First-principles data

We ran r2SCAN meta-GGA on a Ga atom (bonded to 5 O; 3.45 Å from the defect) at interstitial H (charge -1; as H on metal; nearest metals Ga at 1.7 Å, In at 2.0 Å, Ga at 2.7 Å, In at 3.3 Å and In at 3.3 Å) in amorphous In-Ga oxide (In:Ga = 1:1) (remark: not checked against measurements; a learned potential made the glass; usually not the lowest form at this charge; without the cell's charged background, about 0.2 eV higher per unit of positive charge; with the core hole its sign may differ) and found that its initial-state Ga 1s binding energy relative to the average for gallium in the defect-free film is 0.05 eV and its initial-state Ga 1s core-level shift (CLS) from the same atom's binding energy in the pristine structure is -0.04 eV.
We ran RPBE-D3//r2SCAN+rVV10 on HfCp(NMe2)3 adsorbed on fluorinated monoclinic ZrO2(-111), with 18.0 F per nm² (not dissociated, surface concentration 0.75E14 cm-2) (remark: not checked against measurements; the surface is metastable, as it has a lower form; a bond of the surface opens) and found that its adsorption energy (negative if bound) is -1.83 eV.
When CH₂F₂ adsorbed on the clean anatase TiO₂(101) surface (not dissociated, surface concentration 0.86E14 cm-2) is calculated with r2SCAN+rVV10, the energy cost of deforming the surface to its adsorbed geometry is 0.07 eV, the molecular deformation energy on adsorption is 0.05 eV, the ΔE_int of the deformed adsorbate and slab is -0.71 eV, the dispersion component of the adsorption energy from the nonlocal correlation functional is -0.17 eV, the ΔZPVE upon adsorption is 0.03 eV and the highest normal-mode wavenumber of the adsorbate in the harmonic approximation is 3170 cm⁻¹.
We ran harmonic transition-state theory on r2SCAN+rVV10//rev-vdW-DF2 on the reaction SiIOCH3* → CH3O* + SiI* on Si-terminated NbSi2(10-12) (remark: the same calculation in rev-vdW-DF2 missed its lab check on barriers; a pose with a barely broken bond is lower; the barrier may be too low, as DFT didn't follow the whole path) and found that its 300 °C reverse rate constant per site at unit coverages, log10(k/s⁻¹) is 4.8.
We ran PBE0-D3(BJ)/SMD//B3LYP-D4 with no outer waters on the aqueous conversion of [Ce(C2H4O2)(OH)(H2O)7]³⁺ (capped square antiprismatic, singlet, ligand bound by 1 carboxyl O, protonated at carboxyl O) to [Ce(C2H4O2)(OH)(H2O)6]³⁺ (square antiprismatic, singlet, ligand bound by 1 carboxyl O, protonated at carboxyl O) (balanced by liquid water; ligand, in any protonation state: acetate) (remark: not checked against measurements) and found that its standard Gibbs energy difference (products − reactants) at 25 °C is 2.1 kJ mol⁻¹.
When an ordered alloy with Te on 1 of 16 Si sites in Si (Fd3̄m, cubic) (neutral Si₁₅Te supercell, space group F4̄3m, (111)[112̄] shear, all other stress components relaxed) is calculated with r2SCAN meta-GGA (remark: on a k-mesh that may miss the band edges), the theoretical HOMO–LUMO gap under 0% shear strain (zero if the impurity introduces free carriers) is 0.00 eV, the theoretical HOMO–LUMO gap under 1.4% shear strain (zero if the impurity introduces free carriers) is 0.00 eV, the theoretical HOMO–LUMO gap under 3.5% shear strain (zero if the impurity introduces free carriers) is 0.00 eV, the theoretical HOMO–LUMO gap under 7% shear strain (zero if the impurity introduces free carriers) is 0.00 eV, the theoretical HOMO–LUMO gap under 8.8% shear strain (zero if the impurity introduces free carriers) is 0.00 eV and the theoretical HOMO–LUMO gap under 10.5% shear strain (zero if the impurity introduces free carriers) is 0.00 eV.
When the entrance-channel complex of the protolysis Zn(C₂H₅)₂(g) + (CH₃)₂NNH₂(g) → Zn(CH₃N(CH₃)NH)(C₂H₅)(g) + C₂H₆(g) (calculated as a singlet) is calculated with ωB97X-D3(BJ), the Zn–C distance (bond broken in the reaction) is 1.99 Å, the Zn-C MBO (bond broken on reaction) is 0.94, the H–N distance (bond broken in the reaction) is 1.01 Å, the H-N MBO (bond broken on reaction) is 0.98, the Zn–N distance (bond formed in the reaction) is 2.31 Å and the Mayer bond index of the Zn-N bond that the reaction creates is 0.18.
We ran HSE06 on r2SCAN geometries on the 3C polytype of SiC (F-43m) with aluminum substituting for 6.25% of the carbon at a dopant density of 3.0×10²¹ cm⁻³ (periodic dopants in the neutral charge state, lattice vectors of the r2SCAN-relaxed undoped host, spin-orbit effects omitted) (remark: not checked against measurements) and found that its shift upon doping of the lowest component of the split minority-spin CBM is -0.253 eV, its minority-spin CB edge spectral weight in the lowest split component is 27 %, its doping-induced shift of the second-lowest level of the split conduction band edge (minority spin) is 0.170 eV and its minority-spin spectral weight of the second-lowest level of the split conduction band edge is 66 %.
We ran r2SCAN meta-GGA on H_i near the SiO₂/GaN interface, both polar faces of GaN (N-face (0001̄) GaN against SiO₂, interface 2, 4.8 Å into the GaN, neighbours 1 N (charge +1) or 3 Ga (charge -1)) (remark: one site in one model; the same calculation in HSE06 missed its lab check) and found that its Fermi level position above the GaN VBM where the stable charge state changes between +1 and -1 is 2.21 eV.
When Al-Sb bond breaking by OH⁻(aq) in AlSb modeled as an Al(OH)₂(H₂O)-SbH₂ cluster (explicit solvation by 3 extra waters, 1 molar etchant, hydrolytic mechanism) is calculated with r2SCAN-D4/SMD//B3LYP-D4 (remark: this method missed its lab check; the change with temperature is unreliable; the metal has fewer neighbors than in many solids, so may react far more easily than its film; the metal may hold too few waters; ωB97M-V's barriers on metals are below measured ones), the log10(k_Eyring/s⁻¹) per bond at 80 °C with 1 mol/L etchant is 12.0.
When the gas-phase reaction Ir(C5Me5)(chd) + NH3 → Ir(NH2)(chd) + C5Me5H (chd: 1,3-cyclohexadiene) is calculated with ωB97M(2)//PBE0-D3(BJ) (remark: not checked against measurements), the heat of reaction at 298 K (ΔH, negative if exothermic) is 231.4 kJ mol⁻¹.
We ran transition-state theory on r2SCAN+rVV10 on HfCl4 adsorbed on a full inhibitor layer of (dimethylamino)trimethylsilane (bound by SiMe3(NMe2) + H* → SiC3H9* + C2H7N; 2.5 per nm²), less one molecule per cell, on OH-terminated amorphous HfO₂ (6.7 OH nm⁻²) (1.19 nm² supercell, gas pressure 10 Pa) (remark: not checked against measurements; one patch of a glass that a learned potential made; with estimated vibrations) and found that its log10 θ_mol,eq (fractional, non-reactive) at 250 °C is 0.0.